Simulation summary

BEEF-vdW on rev-vdW-DF2 geometries gives an ordered monolayer of the carboxylic acid C7HF5O2 (R-COOH → RCOO* + H*, R = pentafluorophenyl, H* on a surface anion) on (001) face of bare monoclinic HfO2 (1.9 molecules per nm², 1 per cell) (remark: not checked against measurements; the surface may rebuild to a lower form; the reference surface relaxed to a lower form) a ΔE_rxn per molecule (vs uncoated surface + gas, negative if favourable) of -2.46 eV.